Fe₄MgSi₂V [P4/mmm, No. 123] by r2SCAN meta-GGA → bulk modulus 229 GPa
CIY₂ [P6₃/mmc, No. 194] by r2SCAN meta-GGA → ρ 5.79 g/cm^3, energy above the convex hull of competing phases -35 meV/atom, cohesive energy E_c 5.21 eV per atom, density of states at the Fermi level 0.57 per eV per atom